We ran r²SCAN+rVV10 on Ba2MnCd3As4 in P2_1/m and found that its net magnetic moment is 0.00 μB/atom.
When Sr3Bi2Te2S4 in R-3m is calculated with r²SCAN+rVV10, the net magnetic moment is 0.00 μB/atom.
We ran r²SCAN+rVV10 on Tl2MnVCl6 in Fm-3m and found that its net magnetic moment is 0.00 μB/atom.
When (NO2)H3F4 in Cm is calculated with rev-vdW-DF2, the net magnetic moment is 0.00 μB/atom.